DFT results

interstitial O at the metastable form of the coincidence interface of Al-terminated θ-CuAl2(001) with N-terminated WC-type TaN(0001), one solute atom per 1.08 nm², matched at 3:15 surface cells, rotated by 15°, TaN strained by 0.1% and -3.7%
functional: r2SCAN
remark: this method missed its lab check; an idealized interface, with no sites tried inside the TaN; the clean interface may be only metastable; a lower structure may exist; the fracture surfaces are metastable; the host has moments that may be an artifact; the conductor would break within itself first
Rice-Wang embrittlement energy per solute atom, signed negative for embrittlers and positive for cohesion enhancers, solute ending up on the TaN fracture surface: 1.42 eV
change in work of separation per unit area, solute on the TaN fracture surface: 0.21 J/m²

YAl3N4 [Cm], As_Al center, an ordered alloy, on the 2a site with 4 N neighbours at a mean 1.96 Å
functional: r2SCAN with HSE06 band edges
most positive stable charge state: 2 e

low-density amorphous InGaZnO4 (4.75 g/cm³), Zn atom (neighbours O at 1.86, 1.87 and 1.94 Å; nearest metal Zn at 3.07 Å; 2.03 Å from the defect) at an O vacancy (charge +2; the missing O was bonded to 1 In and 3 Zn; nearest metals In at 2.0 Å, Zn at 2.0 Å, Zn at 2.3 Å, Zn at 3.1 Å and Zn at 3.2 Å)
functional: r2SCAN
remark: not checked against measurements; a learned potential made the glass; without the cell's charged background, about 0.2 eV higher per unit of positive charge; with the core hole its sign may differ
initial-state ΔBE(Zn 1s) vs. the Zn mean in the defect-free film: 0.93 eV
Zn 1s BE shift (initial state only, same atom, defective minus pristine): 1.33 eV

the gas-phase ion-pair formation e⁻ + SiMe2(NiPr2) → SiMe(NiPr2)⁺ + CH3⁻ + e⁻
functional: r2SCAN-D4//ωB97X-D3(BJ)
remark: not checked against measurements
thermodynamic energy threshold E_thr at 0 K: 9.18 eV

dried amorphous SiO2 substrate with exposed, strained silicon sites and 1.4 × 10¹⁴ free OH groups per cm², F atom (in F3Si; bonded to Si; one of 3 alike) of reacted SiF4 (split into F3Si (on O) and F (on Si)), coverage 0.69 per nm²
functional: PBEsol ΔSCF on r2SCAN+rVV10 geometries
remark: its lab check passed, but had no case like this; one small patch, and a learned potential made the glass; the surface is metastable, as it has a lower form; other products may be lower
fluorine 1s ionisation energy referred to the adsorbate-free surface's vacuum level after calibration against a single measured line: 693.17 eV

the gas-phase reaction NiCl2(SMe2) → NiCl2 + Me2S
functional: r2SCAN-D4//PBE0-D3(BJ)
remark: this method missed its lab check
BDE_298: 114.0 kJ mol⁻¹

a-Si4O5N2, one CO2 molecule
functional: transition-state theory on PBE0-D3(BJ) on r2SCAN+rVV10 geometries
remark: not checked against measurements; a learned potential made the glass; for the intact gas, which may also react with the glass; uncertain by an order of magnitude or more; a real film may be far more permeable
5-cell median of log₁₀ permeability at 25 °C in the dilute limit, with permeability in mol·m/(m²·s·Pa): -43.4
5-cell median of log₁₀ permeability at 200 °C in the dilute limit, with permeability in mol·m/(m²·s·Pa): -33.2
5-cell median of log₁₀ permeability at 400 °C in the dilute limit, with permeability in mol·m/(m²·s·Pa): -28.0
5-cell median of log₁₀ permeability at 900 °C in the dilute limit, with permeability in mol·m/(m²·s·Pa): -22.5

bond scission of adsorbed SiHBr3 that gives SiBr3* and H* on tungsten (110)
functional: rev-vdW-DF2
remark: it probably has a faster way to split; the saddle is mainly another motion than the bond's breaking
TS Si···H distance (bond cleavage): 1.49 Å
magnitude of the imaginary frequency at the transition state in the rigid-slab approximation: 17 1/cm
Q_ads^TS (Bader, net): -0.11 e
ZPE correction to E_a,fwd: 0.02 eV

Si28B24N54C8H10 model of amorphous SiBCN with 8 at.% hydrogen, one HF molecule, at one cell's lowest site, centred 2.58 Å from the nearest atom of the undisturbed glass, closest contact H to N 1.60 Å, at rest
functional: r2SCAN+rVV10
remark: the glass is a bond-switching model; for the intact gas, which may also react with the glass
net Bader charge on the molecule: -0.10 e
internuclear distance of the molecule's bond: 0.993 Å
displacement of the most displaced atom of the amorphous host: 0.15 Å
E_strain (glass): 0.07 eV

surface-bound C atom on Al-terminated Al3Ti(110)
functional: optB88-vdW//rev-vdW-DF2
remark: the same calculation in rev-vdW-DF2 missed its lab check
formation energy referenced to gas-phase CH4 and H2: 2.05 eV

the reaction N2H4* → 2 NH2* on Rh(111) precovered with 1.9 acac per nm², 1.57 nm² cell, acac: acetylacetonate
functional: r2SCAN+rVV10//rev-vdW-DF2
remark: the same calculation in rev-vdW-DF2 missed its lab check on clean surfaces' barriers; the slab's lower magnetic state isn't used; the clean surface's cell may differ in width
change in apparent activation energy relative to the clean surface, both measured from the gas phase: -0.19 eV

an isolated pair of neutral Rh and Ta atoms, lowest electronic state found, spin-unrestricted
functional: scalar-relativistic ωB97M-V
remark: unlike r2SCAN's
excess of α over β electrons at an interatomic distance of 0.35 Å: 0.00
excess of α over β electrons at an interatomic distance of 1.2 Å: 2

gas-phase reaction WCl6 + H2O → WCl5(OH) + HCl
functional: transition-state theory on ωB97M(2)//PBE0-D3(BJ)
remark: not checked against measurements; the barrier from the reactants' complex may be much higher
decadic logarithm of the rate per molecule (s⁻¹) at T = 200 °C with 100 Pa of the co-reactant: -6.3
decadic logarithm of the rate per molecule (s⁻¹) at T = 300 °C with 100 Pa of the co-reactant: -4.6
decadic logarithm of the rate per molecule (s⁻¹) at T = 400 °C with 100 Pa of the co-reactant: -3.4

the Σ27 (115)[1-10] symmetric tilt grain boundary in CsCl-type NiAl
functional: PBEsol + Landauer transport
remark: the same calculation in r2SCAN missed its lab check on pure metals' clean boundaries
area-normalized resistance: 0.687 fΩ m²
R̄: 40.7 %
Landauer conductance per unit cross-sectional area: 0.5927 ×10¹⁵ S/m²

BAs [F-43m], antiphase boundary on (110), after sliding sideways from the ideal structure, with 2×10²⁰ free holes per cm³
functional: r2SCAN
dilatation normal to the fault plane: 0.005 Å

wurtzite-structure AlN, (0001) film at 0% biaxial strain, uniform polarization reversal through the layered hexagonal structure
functional: PBEsol
c-axis spontaneous polarization, half the polarization change on switching: 133.8 μC cm⁻²

amorphous indium-gallium oxide (1:5 In:Ga), Ga atom (neighbours O at 1.87, 1.88, 1.95 and 1.97 Å; nearest metal Ga at 2.87 Å; 1.78 Å from the defect) at an O vacancy (charge +1; the missing O was bonded to 3 Ga; nearest metals Ga at 1.8 Å, Ga at 1.8 Å, Ga at 2.0 Å, Ga at 3.3 Å and Ga at 3.5 Å)
functional: HSE06 on r2SCAN geometries
remark: a learned potential made the glass; this form is never the stable one in HSE06
N_s↑ − N_s↓ in the atom's PAW sphere: 0.009 electrons
p-projected spin density integrated over the atomic PAW sphere: 0.016 electrons
n_d↑ − n_d↓ in the atom's PAW sphere: 0.007 electrons

gas-phase reaction Ni(CO)3(OH2) → Ni(CO)2(OH2) + CO
functional: a collision-limit estimate on CCSD(T)//PBE0-D3(BJ)
remark: not checked against measurements
log₁₀ of the upper-bound high-pressure-limit rate coefficient in s⁻¹ at 200 °C: 5.0
log₁₀ of the upper-bound high-pressure-limit rate coefficient in s⁻¹ at 300 °C: 7.2
log₁₀ of the upper-bound high-pressure-limit rate coefficient in s⁻¹ at 400 °C: 8.8

the intermediate in the aqueous oxidation of the Si-Si bond of SiH-Si under the dimer of a nine-atom cage cut from Si(100) and capped with H (a cluster model of silicon) by HO2⁻, 3 further explicit waters, etchant at 1 mol/L, multistep oxidation; at this point: with the bond whole
functional: B3LYP-D4/C-PCM
Si–Si(leaving group) distance: 2.371 Å

(0001) face of ruthenium with 25% of its hcp hollows filled by oxygen in a 2×2 superstructure, C atom (bonded to 3 H and C) of intact adsorbed Si(nPr)Cl3, coverage 0.99 per nm²
functional: RPBE ΔSCF on r2SCAN+rVV10 geometries
remark: not checked against measurements; at best metastable, as a reacted form is lower
core-level C 1s binding-energy shift (relative to C bonded to 3 H and C in gaseous Si(nPr)Cl3, after adding the adsorbate-free surface's work function): -1.47 eV

neutral complex [WO(O2)2(H2O)2] in water, distorted pentagonal bipyramidal, singlet, ligand bound by 4 O; ligand, in any protonation state: peroxide
functional: ωB97M-V/SMD//B3LYP-D4 with no outer waters
IAO-derived charge on the tungsten atom: 2.06 e
mean q_IAO per O2 ligand: -0.91 e
average IAO charge per water ligand: 0.20 e
oxo ligand charge (IAO): -0.63 e
IAO charge on the most positive H: 0.463 e

wurtzite AlN doped with 16.7% Lu on the cation sites, (0001) film at -1% biaxial strain, one quasi-random Al40Lu8N48 cell, single domain
functional: LDA
remark: the same calculation in r2SCAN+rVV10 missed its lab check
effective piezoelectric coefficient d33,f of a clamped film along the film normal: 5.75 pm/V

pristine (100) surface of TiN, reaction SiMe3Cl → SiC3H9* + Cl* (SiMe3Cl = chlorotrimethylsilane), 1.16 nm² cell
functional: optB88-vdW//r2SCAN+rVV10
remark: not checked against measurements
adsorbed-product state energy with respect to the isolated reactants (with annealing of the surface): -1.28 eV

amorphous In-Ga-Zn oxide (In:Ga:Zn = 4:2:3), In atom (bonded to 5 O; 3.20 Å from the defect) at interstitial H (charge -1; as H on metal; nearest metals In at 1.9 Å, In at 1.9 Å, Ga at 2.8 Å, Ga at 2.9 Å and In at 3.2 Å)
functional: HSE06 on r2SCAN geometries
remark: such values missed their lab check, which had only other elements; a learned potential made the glass; usually not the lowest form at this charge
quadrupole coupling constant C_Q of ¹¹⁵In: 212 MHz

amorphous indium-gallium oxide (3:1 In:Ga), O atom (of a hydroxyl; neighbours In at 2.10 Å (which has 4 O), In at 2.21 Å (6 O); H at 0.983 Å; 0.98 Å from the defect) at interstitial H (charge -1; as a hydroxyl; nearest metals In at 2.6 Å, In at 2.8 Å, In at 2.8 Å, In at 2.9 Å and Ga at 3.0 Å)
functional: LAK on r2SCAN geometries
remark: such values missed their lab check; a learned potential made the glass; the structure isn't a minimum in HSE06; it may ionize in a larger cell; metals trap two of the electrons, and in HSE06 such forms are almost never as stable as charge +1; includes a lasting rearrangement of the glass; the sign means little, as η is near 1
¹⁷O quadrupole coupling constant (C_Q): -5.49 MHz
asymmetry η_Q of the quadrupole coupling tensor: 0.85

monoclinic ZrO2 [P21/c], interstitial K
functional: r2SCAN with HSE06 band edges + a polaron self-interaction correction
remark: a lower state may be missing
0–0 transition energy for hole capture starting from charge state 0: 4.50 eV
lattice relaxation energy for hole capture by the 0 charge state: 0.58 eV
average phonon energy for hole capture in charge state 0: 71 meV
lower bound on the electron–phonon coupling strength (Huang–Rhys S) for hole capture at defect charge 0: 8.2
classical barrier height E_b for nonradiative h⁺ capture at q = 0: 6.61 eV
free-to-bound emission linewidth at 300 K (hole capture in charge state 0): 0.51 eV

Ca-substituted polar orthorhombic HfO2 with Ca on 9.38% of cation sites and 4.69% of the O sites vacant to compensate it, stress-free, one quasi-random Hf29Ca3O61 cell
functional: HSE06
remark: not checked against measurements; the polar phase is strongly distorted; a more distorted form of the stress-free polar phase is lower
theoretical bandgap (counting any defect levels): 5.58 eV

amorphous HfO2 with 6.7 OH per nm²
functional: HSE06//r2SCAN+rVV10
remark: one small patch, and a learned potential made the glass; a thin slab's edges, which may be those of its other face
valence band edge position vs. vacuum: -6.37 eV

gaseous ReOCl2, name: dichlorooxorhenium
functional: ωB97M-V without VV10//ωB97X-D3(BJ)
permanent electric dipole moment: 0.59 D

Mo(C6H6)2 adsorbed on the Si-terminated (112) surface of tetragonal MoSi2
functional: optB88-vdW//rev-vdW-DF2
remark: the same calculation in rev-vdW-DF2 missed its lab check on binding energies
harmonic ΔG_ads at 200 °C, 10 Pa: 0.17 eV
harmonic ΔG_ads at 300 °C, 10 Pa: 0.43 eV
harmonic ΔG_ads at 400 °C, 10 Pa: 0.68 eV

Al-doped rutile TiO2 with 2 Al replacing Ti and 1 O vacancy per 16 formula units, lowest arrangement found, (110) film strained 50% of the way to the lattice of MoO2, space group Cm, the ideal rutile cell's axes a ≤ b
functional: PBEsol
remark: not checked against measurements; the rutile cell can't hold a distortion that may lower it; for one orientation of the dopants
a: 4.667 Å
b-axis length: 4.667 Å
cell length c: 2.853 Å
V/Z: 31.07 Å3

a Si dangling bond (backed by two Si and one O) near the interface of SiO2 on Si0.75Ge0.25(001) strained to Si, 0.7 Å into the Si0.75Ge0.25 from interface 2, total charge -1, reaction: Si-H + H in a bond of the channel → bare Si + H2
functional: HSE06
remark: one path at one site in one model; the bonds that change differ from those named; this method missed its lab check
energy of the initial state relative to the neutral dangling bond alone, H2 in the gas and an electron at the conduction edge of Si0.75Ge0.25: -0.04 eV
energy of the transition state relative to the neutral dangling bond alone, H2 in the gas and an electron at the conduction edge of Si0.75Ge0.25: 1.01 eV